{"formula": "a-SiO2 with a surface OH coverage of 4.1 per nm²", "case": "tricarbonyl(1,3-cyclohexadiene)ruthenium adsorbed on a full inhibitor layer of (dimethylamino)trimethylsilane (bound by SiMe3(NMe2) + H* → SiC3H9* + C2H7N; 2.8 per nm²), supercell area of 1.45 nm²", "xc": "r²SCAN+rVV10", "remark": "one patch of a glass that a learned potential made; the slab has a lower form", "shortest oxygen–silicon distance, from the molecule to the surface [Å]": 3.41, "height of the precursor's Ru relative to the undisturbed layer's topmost non-H atom [Å]": 1.2, "net Bader charge of the adsorbed molecule [e]": -0.02}
{"formula": "silicon dangling bond backed by one germanium, one oxygen and one silicon atom near the interface of HfO2/SiO2 on Si0.75Ge0.25(001) strained to the silicon lattice", "case": "0.6 Å into the Si0.75Ge0.25 from interface 1, the upper (001) face of Si0.75Ge0.25 against SiO2, total charge 0, reaction: Si-F + H2O → Si-OH + HF", "xc": "hybrid DFT (HSE06)", "remark": "one path at one site in one model; more than one step, with one saddle converged; not checked against measurements", "energy of the transition state with respect to a lone neutral passivated site and a free H2O molecule [eV]": 1.79}
{"formula": "Cl substituting for Al at the coincidence interface of Al-terminated θ-CuAl2(001) with two sheets of graphene", "case": "one solute atom per 1.08 nm², matched at 3:20 surface cells, rotated by 15°, graphene strained by 3.5% and -0.4%", "xc": "RPBE+D4", "remark": "not checked against measurements; an idealized interface, with no sites tried inside the graphene; the solute relaxes over 1 Å off that site", "energy of the solute at its most stable segregation site minus that on a substitutional site in bulk CuAl2 [eV]": -2.49}
{"formula": "Ga-Zn-O in the amorphous phase (Ga:Zn at. ratio 1:1)", "case": "Ga atom (bonded to 5 O; 1.90 Å from the defect) at an O vacancy (charge +2; the missing O was bonded to 2 Ga and 1 Zn; nearest metals Ga at 1.9 Å, Ga at 2.0 Å, Zn at 2.2 Å, Zn at 3.1 Å and Ga at 3.2 Å)", "xc": "HSE06 on r²SCAN geometries", "remark": "such values missed their lab check; a learned potential made the glass", "C_Q(⁷¹Ga) [MHz]": 5.7}